DFT results

Nb₄WSi₅ (niobium tungsten silicide) (R-3m) | r2SCAN+SOC | computed Eg: 0.00 eV
Ba2SnTiO6 (P4/mmm), +4.5% biaxial strain in the (001) plane, other dimensions held | rigid-ion Morse (force field) | energy difference ΔE with respect to the unstrained lattice: 52.89 meV/atom | mean in-plane stress (negative in compression): 12.41 GPa
Ru-Ni-Cu-Al compound Ru₂Ni₂CuAl₅ (P2/m) | rev-vdW-DF2 (remark: doubtful: it includes the strain energy of another functional's geometry) | formation enthalpy: -0.61 eV/atom
cubic SrVO₃ (Pm-3m) | WC | D(E) averaged from about 0.2 eV below to about 0.2 eV above EF: 0.311 states/eV per atom | maximum local spin moment: 0.000 μB
ordered CuAl₀.₅Ga₀.₅O₂ (P-3m1) | GGA-PBE | elastic stiffness c33: 485.7 GPa | elastic stiffness c44: 33.82 GPa | Voigt-Reuss-Hill Poisson ratio ν_VRH: 0.313 | longitudinal wave velocity of the polycrystalline aggregate: 6.729 km/s | speed of sound (shear waves, polycrystal): 3.510 km/s | elastic-constant Debye temperature TD: 528.2 K
VSn4S9Se (P3m1) | r²SCAN | net magnetization: 0.07 μB/atom
Al₃PAs₂ (P3m1) | LDA | electron effective mass m*: 0.32 m0
ordered Mg₀.₅Zn₀.₅O (Cm), (001)-plane biaxial strain: +3% | GGA-PBEsol | electron effective mass m*: 0.25 m0
ordered Ta₀.₅Nb₀.₅Al₃ (P4/mmm), (001)-plane biaxial strain: -0.5% | TPSS | D(E) averaged from about 0.2 eV below to about 0.2 eV above EF: 0.128 states/eV per atom
Rh-Cu-Al compound RhCuAl₄ (I422) | PW91 (remark: doubtful) | D(E) averaged from about 0.2 eV below to about 0.2 eV above EF: 0.365 states/eV per atom
fluorite-type nickel disilicide, uniaxial strain ∥ [001]: +3% | GFN1-xTB (tight binding) | energy difference ΔE with respect to the unstrained lattice: -1.202 meV/atom | applied uniaxial stress (σ > 0 for tension): -0.479 GPa
ordered In₀.₆Ga₀.₄P (I-4m2), uniaxial strain ∥ [100]: -2.4% | HSE03 | computed minimum direct energy gap: 1.308 eV